DFT results

Task: estimate the DD-RSH-CAM with spin-orbit coupling result for NaNbS2 [P63/mmc].
Answer: calculated band-gap energy 1.15 eV

Task: estimate the hybrid DFT (HSE06) result for TlTeI3 [P21/c].
Answer: calculated band-gap energy 1.59 eV

Task: estimate the r2SCAN+rVV10 result for ZrNi2Al5 [I4/mmm].
Answer: calculated band-gap energy 0.00 eV

Q: What does r2SCANh give for PbTi2O6 [C2/m, No. 12]?
A: The calculated band-gap energy is 2.21 eV.

Task: estimate the DFT (PBEsol) result for DyB2C2 [P4/mbm, No. 127] (remark: 4f levels left out).
Answer: calculated band-gap energy 0.00 eV

Q: What does DFT (r2SCAN) give for CaIr2O6 [P-31m, No. 162]?
A: The calculated band-gap energy is 0.47 eV.

Q: What does hybrid DFT (HSE06) give for Tl2Ba3O6 [I4/mmm, No. 139]?
A: The calculated band-gap energy is 0.09 eV.

Task: estimate the hybrid DFT (HSE06) result for ThPtSn [F-43m, No. 216].
Answer: calculated band-gap energy 1.06 eV

Q: What does hybrid DFT (HSE06) give for TiSnO4 [P-421m, No. 113]?
A: The calculated band-gap energy is 3.49 eV.

Q: What does hybrid DFT (HSE06) give for ZnSe2 [P-421m, No. 113]?
A: The calculated band-gap energy is 1.93 eV.

Task: estimate the an optimally tuned hybrid with spin-orbit coupling result for Ti3GeO8 [Cmmm, No. 65].
Answer: calculated band-gap energy 3.24 eV

Task: estimate the DD-RSH-CAM with spin-orbit coupling result for SrPdTeO6 [P312].
Answer: calculated band-gap energy 4.94 eV

Q: What does hybrid DFT (HSE06) give for cristobalite-like GeSe2 [I-42d, No. 122]?
A: The calculated band-gap energy is 2.37 eV.
Experiment gives GeSe2 (amorphous) an optical gap of 2.2 eV (optical absorption).

Q: What does DD-r2SCANH with spin-orbit coupling give for RbCuO2 [Cmcm, No. 63]?
A: The calculated band-gap energy is 4.34 eV.

Task: estimate the DFT (r2SCAN) result for La2NiN3 [Immm, No. 71].
Answer: calculated band-gap energy 0.00 eV

Q: What does hybrid DFT (HSE06) give for AcSeBr [P21/c]?
A: The calculated band-gap energy is 3.84 eV.